Simulation summary

| crystal | symmetry | case | theory | remark | result |
|---|---|---|---|---|---|
| clean bixbyite Y$_{2}$O$_{3}$(111) surface | - | surface Y atom (bonded to 5 O, and to Cl of the adsorbate; 1.1 Å below the adsorbate-free surface's top heavy atom) beside reacted MoO2Cl2 (split into ClMoO2 (on O and Y) and Cl (on Y)), coverage 0.52 per nm² | HSE06 ΔSCF on r2SCAN+rVV10 geometries | its lab check passed, but had no case like this; other products may be lower; less sure for a transition metal in a compound | core-level Y 3d5/2 binding-energy shift (relative to the substrate's own line) 0.78 eV |
| clean GaAs (110) | - | reaction PH3(g) → PH2* + H* (dissociative adsorption; PH2 goes to the Ga atom and H to the As atom) at two top atoms that surface each other across a trough (bare Ga and bare As), 1.35 nm² cell | transition-state theory on RPBE//r2SCAN+rVV10 | r2SCAN+rVV10 missed its lab check on barriers | log10 of the rate of crossing the barrier in s⁻¹ (from the gas at 1 Torr, per free site, 400 °C) -1.4; log10 of the rate of crossing the barrier in s⁻¹ (from the gas at 1 Torr, per free site, 550 °C) -0.7; log10 of the rate of crossing the barrier in s⁻¹ (from the gas at 1 Torr, per free site, 700 °C) -0.2 |
| clean (100) surface of TiN | - | O atom (in CHO2; bonded to C, and to Ti of the surface; one of 2 alike) of reacted HCOOH (split into CHO2 (on Ti) and H (on N)), coverage 0.86 per nm² | r2SCAN+rVV10 | other products may be lower | bond length O-C 1.26 Å; bond length O-Ti (to the surface) 2.14 Å; height above the adsorbate-free surface's top heavy atom 2.1 Å |
| a-GaZnO (Ga:Zn = 5:1) | - | O atom (neighbours Ga at 1.85 Å (which has 5 O), Ga at 1.89 Å (5 O), Ga at 1.89 Å (5 O); 3.82 Å from the defect) at an O vacancy holding one H (charge -1; as H on metal; the missing O was bonded to 2 Ga and 1 Zn; nearest metals Ga at 1.2 Å, Ga at 1.8 Å, Zn at 2.5 Å, Ga at 3.3 Å and Ga at 3.3 Å) | r²SCAN | not checked against measurements; a learned potential made the glass; metals trap two of the electrons, and in HSE06 such forms are almost never as stable as charge +1; without the cell's charged background, about 0.2 eV higher per unit of positive charge; with the core hole its sign may differ | initial-state O 1s binding-energy shift (relative to its element's mean in the defect-free film) -0.28 eV; initial-state O 1s binding-energy shift (relative to the same atom without the defect) -0.60 eV |
| an interstitial O2 molecule in amorphous In-Ga-Zn oxide (In:Ga:Zn = 2:3:1) | - | charge -2, as a peroxide ion, with O bonded to Ga at 1.99 Å, In at 2.28 Å, In at 2.52 Å, and O bonded to In at 2.28 Å, In at 2.29 Å, In at 2.52 Å | r²SCAN | a learned potential made the glass | O-O bond length 1.490 Å; highest harmonic wavenumber of the defect's atoms, with the host held 870 cm-1; mean Bader charge of that O -0.73 e |
| zinc blende GaN with Gd on 41.7% of the cation sites | - | stress-free, one quasi-random Ga28Gd20N48 cell | r2SCAN+rVV10 | - | effective coordination number of Ga 4.0; mean bond length of Ga 1.980 Å; effective coordination number of Gd 4.0; mean bond length of Gd 2.266 Å; effective coordination number of N 3.5; mean bond length of N 2.047 Å |
| non-crystalline InGaZnO$_{4}$ formed by cooling at 3 kelvin per picosecond | - | In atom (bonded to 6 O; 3.28 Å from the defect) at an O vacancy (charge 0; the missing O was bonded to 3 In and 1 Zn; nearest metals Zn at 1.7 Å, In at 1.8 Å, In at 2.6 Å, In at 3.1 Å and In at 3.3 Å) | r²SCAN | such values missed their lab check, which had only other elements; a learned potential made the glass | quadrupole coupling C_Q of ¹¹⁵In -190 MHz; field-gradient asymmetry η 0.30 |
| CoSi$_{2}$ (cobalt disilicide) | Fm-3m, no. 225 | nickel replacing silicon, rich limits set by the pure elements or spontaneous vacancies, ignoring other compounds | RPBE on r2SCAN geometries | not checked against measurements | solution energy (Co-rich, Ni from bulk Ni) 0.36 eV; solution energy (Si-rich, Ni from bulk Ni) 0.98 eV |
| gaseous W(C2H4)(CO)4 | - | name: tetracarbonyl(ethylene)tungsten | ωB97M-V//ωB97X-D3(BJ) | - | change in the cation's energy on relaxing from the neutral's geometry -0.23 eV; change in the anion's energy on relaxing from the neutral's geometry -0.53 eV |
| cyclo[CH$_{2}$CHCHCHCH$_{2}$CHCHCH](ads) on Rh(111) | - | - | RPBE//rev-vdW-DF2 | the same calculation in rev-vdW-DF2 missed its lab check | formation energy (against CH4(g) and H2(g)) 9.39 eV |
| ferroelectric lithium niobate | - | zinc replacing niobium | r²SCAN | - | distance from the Zn atom to its nearest neighbour, O (charge +3) 1.85 Å; displacement of the Zn atom from the lattice site (charge +3) 1.06 Å; distance from the Zn atom to its nearest neighbour, O (charge +2) 1.84 Å; displacement of the Zn atom from the lattice site (charge +2) 1.02 Å; distance from the Zn atom to its nearest neighbour, O (charge +1) 1.91 Å; displacement of the Zn atom from the lattice site (charge +1) 0.64 Å |
| the gas-phase reaction TaF4(OEt) → TaF4(OH) + C2H4 | - | - | PBE0-D3(BJ) | not checked against measurements | reaction enthalpy at 298 K 85.6 kJ/mol; reaction entropy at 298 K and 1 bar 149 J/(mol K) |
| m-zirconia | - | bismuth replacing zirconium, in its lowest form at each charge | DD-r2SCAN | not checked against measurements | lowest principal value of the elastic dipole (positive if it expands the crystal) (charge +1, Fermi level at the valence band top) -1.4 eV; middle principal value of the elastic dipole (positive if it expands the crystal) (charge +1, Fermi level at the valence band top) 3.6 eV; highest principal value of the elastic dipole (positive if it expands the crystal) (charge +1, Fermi level at the valence band top) 5.3 eV |
| a shorted capacitor of tetragonal (P4mm) PbTiO3 (001) between SrO-ended SrMoO3(001) electrodes | - | 17 cation planes thick, ending in TiO2, cubic perovskite SrMoO3 strained to fit the film, abrupt single-domain model | PBEsol with a finer k-mesh on r2SCAN+rVV10 geometries | the same calculation in r2SCAN+rVV10 missed its lab check; sensitive to the k-mesh; carriers spilled into the film in r2SCAN+rVV10, so barriers and fields reflect a pinned band edge, not the interface; includes any change in the interface's bonding | change in the electron barrier on polarization switching (pointing away from the electrode minus toward it) 1.11 eV |
| pristine Co(0001) | - | surface Co atom (bonded to 9 Co, and to C of the adsorbate; 0.1 Å above the adsorbate-free surface's top heavy atom; one of 2 alike) beside reacted RuCp2 (split into C10H9Ru (on Co) and H (on Co)), coverage 1.19 per nm² | PBEsol ΔSCF on r2SCAN+rVV10 geometries | its lab check passed, but had no case like this; its calibration, in a metal, may not carry over; other products may be lower; about the mean of a spin-split line | core-level Co 2p3/2 binding energy (from the Fermi level, calibrated to one measured line) 778.14 eV |
| AuCa$_{3}$ | Pnma, no. 62 | r2SCAN structure, axes c < a < b | PBEsol + Boltzmann transport with a constant mean free path | the same calculation in r2SCAN missed its lab check | apparent carrier density from the size of the mean Hall coefficient at 295 K 4.21 ×10²² cm⁻³; Hall mobility at 295 K per nm of mean free path 0.626 cm²/(V s) |